DFT results

When antipolar orthorhombic HfO2 (Pbca) with 3.12 cat.% Al, 3.12 cat.% Sc and charge-compensating oxygen vacancies (1.56% of O sites) (stress-free, one quasi-random Hf30AlScO63 cell) is calculated with r²SCAN+rVV10, the effective coordination number of aluminum is 5.7, the average bond distance of Al to its bonded neighbors is 1.950 angstrom, the effective coordination number of hafnium is 6.7, the average bond distance of Hf to its bonded neighbors is 2.126 angstrom, the effective coordination number of scandium is 6.9 and the average bond distance of Sc to its bonded neighbors is 2.159 angstrom.
When a P–Ga defect pair (P(Si)–Ga(Si)) in α-quartz silicon(IV) oxide (charge 0, atom: Ga with 4 O at 1.78 to 1.90 Å, part of the defect) is calculated with HSE06 ΔSCF on r²SCAN geometries (remark: such values missed their lab check, which had only other elements), the Ga 2p XPS chemical shift vs. Ga on the Si site (q = -1) is 1.36 eV.
When N loss from adsorbed MoN(PF3)2 to give Mo(PF3)2* and N* on β-Mo2N(001) with Mo/N termination is calculated with harmonic transition-state theory on rev-vdW-DF2 (remark: this method missed its lab check on barriers), the decadic logarithm of the forward rate coefficient in s⁻¹ at 200 °C is 7.7, the decadic logarithm of the forward rate coefficient in s⁻¹ at 300 °C is 8.6, the decadic logarithm of the forward rate coefficient in s⁻¹ at 400 °C is 9.2 and the log₁₀(k_−1/s⁻¹), reverse step, per site with θ = 1 for each reacting adsorbate, T = 300 °C is 5.6.
When the reaction CH3NC(CH3)NC* → CH3CNCH3* + CN* on Al/Rh-terminated RhAl(110) is calculated with optB88-vdW//rev-vdW-DF2 (remark: the same calculation in rev-vdW-DF2 missed its lab check), the Ea from the adsorbed reactant is 0.82 eV.
When Si (Fd-3m) doped with 1.85 at.% substitutional As (9.2×10²⁰ cm⁻³) (periodic array of neutral dopants, at the undoped r2SCAN lattice, no spin-orbit coupling) is calculated with LAK on r²SCAN geometries (remark: the same calculation in HSE06 missed its lab check), the electron Drude effective mass is 0.389 m_0 and the bare plasma energy is 1.80 eV.
When the Σ67 (337)[1-10] symmetric tilt grain boundary in fcc Cu is calculated with PBEsol (remark: not checked against measurements; a lower structure may exist; the work of separation may be too high; may not be converged; may depend on the cell's size), the separation energy is 3.17 J m-2.
When a surface Ti atom (bonded to 8 Si, and to Cl of the adsorbate; 0.1 Å above the adsorbate-free surface's top heavy atom) beside intact adsorbed MoO2Cl2 on bare C54-TiSi2(001) (coverage 0.64 per nm²) is calculated with r²SCAN+rVV10 (remark: the thin slab distorts; the surface is metastable, as it has a lower form; partly dissociated, with a bond stretched by over 18%; at best metastable, as a reacted form is lower), the shortest Ti–Si bond length is 2.61 angstrom, the maximum Ti–Si bond length is 2.86 angstrom and the Ti–Cl(ads) bond length is 2.68 angstrom.
When adsorbed H2S on fluorinated bixbyite-phase Y2O3(111) with a bridging F density of 3.1 nm⁻² (coverage 0.52 per nm², reacted: split into SH (on Y) and H (on O), 1 S-H bond opened) is calculated with HSE06-D3//r²SCAN+rVV10 (remark: not checked against measurements; other products may be lower), the adsorption energy of the reacted state relative to the gas-phase molecule (negative if exothermic) is -2.06 eV.